Computed values

formula  symmetry  case  method  result  lab value
GaBSb₂  No. 39  -  rev-vdW-DF2  atomic volume 21.8 Å3/atom  -
LaAgO₃  No. 221  -  r2SCAN  atomic volume 13.4 Å3/atom  -
C11b NbSi₂  -  shear strain of +6.75% between the [100] and [001] directions  HSE06  computed band gap Eg 0.00 eV  unstrained NbSi2 (phase not stated): band gap 0 eV (metallic, no gap)
Mg₇ZnO₈  No. 166  -  revM06  computed lowest direct band-gap energy E_dir 7.773 eV  -